Computed values

According to r²SCAN, rhombohedral AgCl6Na2Pb (R3, #146) has a N(E) within ~0.4 eV of EF of 0.271 states/eV per atom.